Calculations on MgAg$_{2}$TeSe$_{4}$ (Imma) with DFT (LDA) (remark: doubtful: it includes the strain energy of another functional's geometry) yield a formation enthalpy of -0.30 eV per atom.
With MACE-MPA-0 (machine-learned potential), we obtain for Zr$_{2}$TaMn$_{3}$ (P4/mmm) a lowest ω$_{opt}$(Γ) (< 0 if imaginary) of 69.77 cm^-1.
With PET-OMat-S (machine-learned potential), we obtain for Fe$_{3}$AlSiGe (P4mm) a volume per atom of 11.4 Å3/atom.
Calculations on FePd$_{2}$Se$_{2}$ (Ibam) (under uniaxial strain of -0.8% in the [010] direction) with DFT-PBEsol yield a distance from iron to the furthest atom in its first coordination sphere of 2.801 Å and a ⟨ε$_{⊥}$⟩ of 0.240 %.